{"formula": "Au4Hf", "sg": "I4/m", "case": "uniaxially strained by +1% along [001]", "xc": "GGA-PBEsol", "lowest optical phonon at the zone centre (negative if imaginary) [cm⁻¹]": 78.99}
{"formula": "SrGaScS4", "sg": "P4/nbm", "xc": "r²SCAN", "lowest optical phonon at the zone centre (negative if imaginary) [cm⁻¹]": 48.82, "mean electronic relative permittivity": 4.917, "long-wavelength refractive index (mean over directions)": 2.217, "birefringence (extraordinary less ordinary index)": 0.192}